Simulation summary

Within PET-OMAD-S (machine-learned potential), Ta2NbN3 in R32, rhombohedral is found to have an energy of formation of -1.4 eV per atom.
Within PBEsol+D3, KZnBi in P4/nmm (remark: doubtful: it includes the strain energy of another functional's geometry) is found to have an energy of formation of -0.2 eV per atom.